First-principles data

Calculations on Sn(Al) (site 3 of 3) in Al5Ir4Nb (space group P4/mmm, no. 123) (1 of 20 replaced) with r²SCAN yield a DOS near E_F (about ±0.4 eV) of 0.294 states/eV per atom.
With LDA, we obtain for Bi(Se) in a sheet of Mo2SSeTe2 (1 of 6 replaced) (remark: doubtful) a work function Φ of 5.2 eV.
With HSE06+BSE, we obtain for the (010) surface plane of AsMgPSi (space group Cc, no. 9) (4.1 Å thick film) a binding energy E_b of the lowest-energy direct exciton of 0.849 eV.
With r²SCAN, we obtain for O(F) in Cl2FFeK (space group P4/mmm, no. 123) (1 of 6 replaced) (remark: doubtful) a net spin magnetic moment per cell of 0.000 μ_B and a maximum spin magnetic moment on a single atom of 3.454 μ_B.
With N12, we obtain for Au(Pd) (next to 4 Nb and 8 Pd) in NbPd6Sc (space group P4/mmm, no. 123) (1 of 24 replaced) an energy of substitution of 0.8 eV.
With HSE03, we obtain for the (010) surface plane of NiRh2 (space group Pmmn, no. 59) (9.2 Å thick film) a DOS near E_F (about ±0.2 eV) of 0.586 states/eV per atom, a spin polarization ratio near the Fermi energy of -47.30 % and a maximum spin magnetic moment on a single atom of 1.393 μ_B.
With r²SCAN+SOC, we obtain for Rh(Ir) in calcium iridate (CaIrO3) (space group P6322, no. 182) (1 of 6 replaced) a DOS near E_F (about ±0.4 eV) of 0.329 states/eV per atom.
Calculations on the (110) surface plane of In2MnSe6Zr2 (space group C2/m, no. 12) (10.9 Å thick film) with SevenNet-0 (machine-learned potential) yield a surface energy of 0.4 J/m^2.
With LAK, we obtain for the (11-20) surface plane of BaLiP (space group P-6m2, no. 187) (17.5 Å thick film) an EA of 2.0 eV.
Calculations on AgCu5 (space group Cmmm, no. 65) with r²SCAN yield a lattice parameter along the a axis of 3.683 Å, a length of lattice vector b of 10.98 Å, a length of lattice vector c of 3.692 Å, a volumetric mass density of 9.466 g cm⁻³, a nearest-neighbor distance averaged over all atoms of 2.541 Å and a separation of the closest pair of atoms of 2.507 Å.
Calculations on the (10-10) surface plane of In3Ir2Mg3Pd (space group P-62m, no. 189) (19.9 Å thick film) with r²SCAN-L yield a DOS near E_F (about ±0.2 eV) of 0.408 states/eV per atom.
Calculations on Al(Ge) in GeV7 (space group Pm-3, no. 200) (1 of 4 replaced) with vdW-DF2 (remark: doubtful: it includes the strain energy of another functional's geometry) yield an energy of substitution of -0.1 eV.
With r²SCAN+D3(BJ)-ATM, we obtain for the (001) surface plane of PRhTa (space group Pnma, no. 62) (7.1 Å thick film) a surface energy of 2.5 J/m^2.
With HSE06, we obtain for neutral V(Au) in Ag5Au2Pd (space group Pbam, no. 55) (32-site supercell, all Δμ = 0 relative to the elemental phases) (remark: doubtful: it includes the strain energy of another functional's geometry) a defect formation energy of 1.0 eV.
Calculations on Sn(Ga) in GaLiSe4Zn2 (space group I-42m, no. 121) (1 of 4 replaced) with PBE0 yield a calculated largest energy gap near the Fermi level of 1.480 eV and a calculated HOMO-LUMO gap of 0.000 eV.
Calculations on CoLa2O6Pt (space group P21/c, no. 14) with PBEsol (remark: without LO-TO splitting) yield a highest-frequency Γ mode without LO–TO splitting of 556 1/cm.
With PBEsol+D3(BJ)+SOC, we obtain for ordered GaSe0.5S0.5 (space group R3m, no. 160) a calculated lowest direct bandgap of 1.177 eV.
With r²SCAN, we obtain for neutral V(Cl) in ClFr2H (space group R-3m, no. 166) (periodic cell with 28 atoms) a net spin magnetic moment per cell of 1 μ_B and a maximum spin magnetic moment on a single atom of 0.019 μ_B.
With r²SCAN, we obtain for Zn(Sn) in IrLaSn (space group P31m, no. 157) (1 of 9 replaced) a DOS near E_F (about ±0.4 eV) of 0.579 states/eV per atom.
With HSE06, we obtain for the (110) surface plane of Fe2MnNi2Pd (space group P4/mmm, no. 123) (7.4 Å thick film) a work function Φ of 4.5 eV.
With optPBE-vdW, we obtain for a neutral Hf vacancy (site 1 of 2) in Hf2TiMo3N6 (space group P1) (36-atom cell) a DOS near E_F (about ±0.4 eV) of 0.344 states/eV per atom.
Calculations on the (11-20) surface plane of Co2Ge2Ni (space group P-6m2, no. 187) (3.9 Å thick film) with r²SCAN+rVV10 (remark: not the ground state; doubtful) yield a spin polarization ratio near the Fermi energy of -4.91 %.
With PET-OMat-S (machine-learned potential), we obtain for AgGaTe3Zn (space group P1, no. 1) a volume per atom of 31 Å³ per atom.
Calculations on the (100) surface plane of Ir3Ti4V (space group I4/mmm, no. 139) (10.8 Å thick film) with r²SCAN yield a net spin moment of 0.2 Bohr magnetons per atom.